Calculated properties

Compound  Symmetry  Case  Functional  Remark  Result
C18H16S2  P21/c  at 1.5 GPa  r2SCAN+D3(BJ)  doubtful: two programs disagree under rVV10  volume change -8.821 %
Na3VTe4  R3m  -  HSE  -  calculated bandgap energy 0.89 eV
Mn4OsGe  Cmmm  -  MACE-MPA-0 (machine-learned potential)  without LO-TO splitting  highest phonon wavenumber at q = 0 (without LO–TO splitting) 225 cm⁻¹
Pt3TeSSe4  P3m1  -  rev-vdW-DF2  -  reflectance at 589 nm 58.77 %; real part of the complex refractive index at 589 nm 3.720; k at 589 nm 3.717; real part of the complex refractive index at 193 nm 1.643; k at 193 nm 1.792